- ScZrN2 [P63/mmc, No. 194]: r²SCAN+rVV10 lowest principal plasma energy 2.62 eV, ratio of the second-largest to the largest principal plasma energy 0.86, planar-surface α_s 62 %, visible light transmission (VLT) at 10 nm film thickness 57 %, plasmonic FOM (−Re ε/Im ε) at 633 nm 0.00, reflectivity at 633 nm 27 %
- Cd2AsP [P212121, No. 19], temperature: 300: r²SCAN+rVV10 maximum directional lattice thermal conductivity at 300 K from the Boltzmann transport equation with r2SCAN 1.82 W/m·K, isotopically pure average lattice thermal conductivity at 300 K (r2SCAN, BTE) 1.65 W/m·K, fractional four-phonon contribution to the inverse lifetime of heat-carrying phonons at 300 K from Boltzmann transport theory at the r2SCAN level 12.9 %, phonon mean free path at which the normalized cumulative κ_L reaches 0.5 (BTE with r2SCAN, T = 300 K) 64.7 nm, a-axis lattice thermal conductivity at 300 K (r2SCAN, phonon BTE) 1.47 W/m·K, lattice thermal cond. κ_latt ∥ b (T = 300 K, r2SCAN, Boltzmann eq.) 1.63 W/m·K
- HfTi3W2Al2 [Pn-3m, No. 224]: DFT-r2SCAN magnetic moment per atom 0.0 μB per atom
- KSr2Ta3O9 [P-3m1, No. 164]: DFT-r2SCAN ΔR between polarizations at 633 nm 1 points, imaginary part of the interband dielectric function averaged over 800–2500 nm 0.4, volume-normalized absorption cross-section of a small spherical particle in water, averaged over λ = 700–1350 nm 56.9 μm² per μm³, volume-normalized absorption cross-section of a small spherical particle in water, averaged over λ = 400–700 nm 4.8 μm² per μm³
- ZrGe2O6 [P-31m], temperature: 300: DFT-r2SCAN c-axis phonon thermal conductivity κ_ph at T = 300 K (Boltzmann transport equation, r²SCAN meta-GGA) 15.90 W/m·K
- Ni2Pt [Immm, No. 71]: DFT-r2SCAN formation energy per atom -0.1 eV/atom
- K2AgAu2 [Cmce]: r²SCAN+rVV10 formation energy per atom -0.2 eV/atom
- Fe2TeO6 [P42/mnm, No. 136], temperature: 300: Boltzmann equation in PET-OMat, on a structure that the potential relaxed and DFT didn't relative coherence contribution to the lattice thermal conductivity at 300 K (BTE, machine-learned potential) 2.26 %, relative contribution of four-phonon processes to the scattering of heat-carrying modes at 300 K, from the Boltzmann transport equation with a machine-learned potential 3.5 %, phonon mean free path at 50% cumulative lattice thermal conductivity at 300 K (BTE, machine-learning potential) 53.6 nm, BTE-calculated a-axis lattice thermal conductivity κ_L at T = 300 K using a machine learning potential (MLP) 14.53 W/m·K, BTE-calculated LTC along the b axis at 300 K using a machine-learning force field (MLFF) 14.53 W/m·K, lattice thermal conductivity κ_L in the c direction at 300 K from the phonon BTE with a machine learning interatomic potential 20.39 W/m·K
- Nd3Th4N7 (10-11) [R3, No. 146]: DFT-PBEsol surface energy 1.6 J m-2
- Hf2ZrTa4Nb8 [I4/m, No. 87]: DFT-r2SCAN cell volume per atom 19 Å3/atom
- SrZnOTe [P3m1, No. 156]: DFT-r2SCAN formation energy per atom -1.8 eV/atom
- TaNS [P213, No. 198]: DFT-HSE06 magnetic moment per atom 0.0 μB per atom
- Zn2Pt2GeO8 [C2/m, No. 12]: DFT-r2SCAN formation energy per atom -1.1 eV/atom
- Ta4C3 [R3m, No. 160]: DFT-r2SCAN cell volume per atom 12 Å3/atom
- VS2 [I-4m2, No. 119]: DFT-r2SCAN bulk modulus B 49 GPa
- La3CuO6 (11-1) [P2/m, No. 10]: r²SCAN+U (remark: may be polar) surface energy 1.0 J m-2
- YBO3 [R-3c, No. 167]: DFT-r2SCAN computed direct gap E_g^dir 5.80 eV
- Ca2LaTaO6 [P21, No. 4]: DFT-r2SCAN magnetic moment per atom 0.0 μB per atom
- Ba4InO [Cmcm, No. 63]: r²SCAN+rVV10 (remark: the magnetic order is undecided) magnetic moment per atom 0.2 μB per atom
- Zr3NiRuRhIn3 [P-6]: DFT-r2SCAN ρ 8.76 g/cc, E_hull (compound itself excluded from the hull) 54 meV per atom, DOS at the Fermi level 0.76 per eV per atom
- ScWC2 [R-3m, No. 166], spin-orbit: if heavy: Eliashberg theory (on r²SCAN's linear response, with PBEsol's spin-orbit correction) clean-limit coherence length (r2SCAN, with any SOC correction) 13 nm, r2SCAN pairing gap variation over the Fermi surface, with spin-orbit correction if any 40 %, λ⟨ω²⟩ (r2SCAN, with any SOC correction) 1703 meV²
- Zn5Ga12O2N14 [Imm2, No. 44]: QSGW with the vertex vertex-corrected QSGW band gap 3.20 eV
- SrCaS2 [R-3m, No. 166], temperature: 300: Boltzmann equation in PET-MAD, on a structure that the potential relaxed and DFT didn't average lattice thermal conductivity at 300 K from the Boltzmann transport equation with a machine-learned potential 7.79 W/m·K, lattice contribution to the thermal conductivity at 300 K, maximum over all directions (Boltzmann transport, machine-learnt potential) 8.13 W/m·K, lowest directional lattice thermal conductivity at 300 K from the Boltzmann transport equation with a machine-learning interatomic potential 7.11 W/m·K, ratio of κ_L along the most conductive direction to that along the least conductive at 300 K (Boltzmann transport, ML interatomic potential) 1.14, isotopically pure mean κ_L at 300 K (MLIP, BTE) 7.94 W/m·K, mode-averaged relative phonon linewidth ⟨Γ/ω⟩ (MLFF + BTE, 300 K) 1.14 %
- LuNbO3 [Amm2, No. 38]: r²SCAN+rVV10 ρ 8.63 g/cc, E_hull (compound itself excluded from the hull) -46 meV per atom, cohesive energy E_c 7.29 eV/atom